Computed values

PtZrSe4 (C2/m, #12), neutral interstitial Pt (Pt_i), 36-atom cell, from the pure elements; DFT-LDA (remark: doubtful: it includes the strain energy of another functional's geometry); defect formation energy 0.54 eV
SnSi5C4Ge2 (Pm), neutral Si vacancy (site 3 of 5), 24-atom cell, from the pure elements; vdW-DF-cx (remark: doubtful: it includes the strain energy of another functional's geometry); defect formation energy -1.09 eV
MoV2TiN4 (P3m1, #156), neutral Ti monovacancy (v_Ti), 32-atom cell, from the pure elements; PET-OMat-S (machine-learned potential); defect formation energy 2.46 eV
CaCoGa4 (P21/m), neutral Ca interstitial, 24-atom cell, from the pure elements; GGA-PBEsol; defect formation energy 1.64 eV